r²SCAN+rVV10 gives Na2Mg2OS2 (I4/mmm, no. 139) a density of 2.53 g/cm³ and a cohesive energy of 3.99 eV/atom.
DFT-HSE06 gives KMgAlF6 (P4mm, no. 99) a calculated least direct gap of 8.92 eV.
DFT-r2SCAN predicts that Li2FeVO4 (Cm, no. 8) has a calculated least direct gap of 0.62 eV.
DFT-HSE06 predicts that AlP (P4_2/mnm, no. 136) has a net moment of 0.00 μB/atom.